First-principles data

Calculations on shandite-type Ni3Sn2S2 (space group #166) with r2SCAN meta-GGA yield a crystallographic density Dx of 6.95 g/cm3, an energy above the convex hull of competing phases of 0 meV per atom, a cohesive energy of 4.16 eV per atom and a DOS at the Fermi level of 0.40 per eV per atom. Measurements on it find a density of 6.97 g/cm³ (rhombohedral, calculated from X-ray cell).
Calculations on Br3 O7 Tl17 (space group #194) with r²SCAN+rVV10 yield a crystallographic density Dx of 9.55 g/cm3, an energy above the convex hull of competing phases of 18 meV per atom and a cohesive energy of 3.11 eV per atom.
Calculations on ordered Mg0.5Zn0.5O (space group #141) with DFT (PBE) yield a crystallographic density Dx of 5.11 g/cm3, an energy above the convex hull of competing phases of 69 meV per atom and a cohesive energy of 4.20 eV per atom.
With r2SCAN meta-GGA, we obtain for BaSb2O4 (space group C2/m) a crystallographic density Dx of 4.88 g/cm3 and a cohesive energy of 4.63 eV per atom.
Calculations on Mo1 Po2 Se2 (space group #187) with r²SCAN+rVV10 yield a crystallographic density Dx of 8.04 g/cm3, a cohesive energy of 3.57 eV per atom and a DOS at the Fermi level of 0.333 per eV per atom.
With r2SCAN meta-GGA, we obtain for B5 Ge2 Li5 O20 Ti3 (space group #63) a crystallographic density Dx of 3.98 g/cm3, an energy above the convex hull of competing phases of 113 meV per atom and a cohesive energy of 5.88 eV per atom.
Calculations on MoRh2B2 (space group P31) with r2SCAN meta-GGA yield a crystallographic density Dx of 9.84 g/cm3, an energy above the convex hull of competing phases of 95 meV per atom, a cohesive energy of 6.11 eV per atom and a DOS at the Fermi level of 0.50 per eV per atom.
With r²SCAN+rVV10, we obtain for Ba1 F6 Mg2 (space group #225) a crystallographic density Dx of 4.03 g/cm3, an energy above the convex hull of competing phases of 42 meV per atom and a cohesive energy of 5.21 eV per atom.
With r²SCAN+rVV10, we obtain for K2ZnI4 (space group P21) a crystallographic density Dx of 3.88 g/cm3, an energy above the convex hull of competing phases of -13 meV per atom and a cohesive energy of 2.60 eV per atom.
With rev-vdW-DF2, we obtain for Mg1 Pb2 Se3 (space group #44) a crystallographic density Dx of 7.00 g/cm3 and an energy above the convex hull of competing phases of 43 meV per atom.
With rev-vdW-DF2, we obtain for In1 S1 (space group #12) a crystallographic density Dx of 4.83 g/cm3. Experiment gives In1 S1 (Pnnm) a density of 5.18 g/cm³.
Calculations on RbRa4BaAg2 (space group P4/mmm) with r²SCAN+rVV10 yield a crystallographic density Dx of 5.30 g/cm3, an energy above the convex hull of competing phases of 72 meV per atom, a cohesive energy of 2.04 eV per atom and a DOS at the Fermi level of 0.81 per eV per atom.